Simulation summary

Sc2Ge2O5 [P-3m1] by rev-vdW-DF2 → average electron effective mass 0.63 m_0
Sr2HfTiO6 [Pmm2], ε_biax = +1.5% in the (001) plane by PBEsol → average electron effective mass 1.25 m_0
ScAlO3 [R32] by PBEsol (remark: doubtful) → average electron effective mass 1.81 m_0
Ba8Sb4OH2 [I4/mmm] by PBEsol → average electron effective mass 0.16 m_0
ordered W0.5Mo0.5O3 [Pm], ε_biax = +3.6% in the (001) plane by rev-vdW-DF2 (remark: doubtful) → average electron effective mass 1.30 m_0
Sc2InGaSe6 [R3], ε_biax = -1% in the (0001) plane by PBE (remark: doubtful: the gap is so narrow that the bands may be inverted) → average electron effective mass 0.46 m_0
Ba3ZrSn2O9 [P4/mmm], ε_biax = +2.4% in the (001) plane by PBE → average electron effective mass 0.22 m_0
ordered Si0.5Ge2.5N4 [Pm], ε_biax = +1.5% in the (001) plane by LDA → average electron effective mass 0.30 m_0